First-principles data

acid hydrolysis of the Si–F bond in Si(OH)3-F by aqueous H3O⁺, 2 further explicit waters, etchant at 1 mol/L, associative path | ωB97M-V/SMD//B3LYP-D4 (remark: this method missed its lab check; probably too high, as the hydronium must stay beside the bond) | electronic energy of the pre-reaction complex with respect to the separated reactants -29.3 kJ mol⁻¹ | relative electronic energy of TS1 (Si–O bond forming, separated reactants = 0) -12.5 kJ mol⁻¹ | E_elec rel. to isolated reactants (INT, adduct) -17.4 kJ mol⁻¹ | E_elec of transition state TS2 (Si–F cleavage with 2-fold H transfer) relative to the sum of the isolated reactant energies 46.0 kJ mol⁻¹ | electronic energy change from the isolated reactants to the product complex 11.2 kJ mol⁻¹